{"formula": "clean monoclinic ZrO2(-111) slab", "case": "surface Zr atom (bonded to 6 O, and to N of the adsorbate; 0.8 Å below the adsorbate-free surface's top heavy atom) beside reacted Ta(NtBu)(NEt2)3 (split into C12H29N3Ta (on O and Zr) and C4H10N (on Zr)), surface concentration Γ = 0.56 nm⁻²", "xc": "HSE06 ΔSCF on r²SCAN+rVV10 geometries", "remark": "its lab check passed, but had no case like this; other products may be lower; less sure for a transition metal in a compound", "Zr 3d5/2 CLS relative to the substrate component [eV]": 0.18}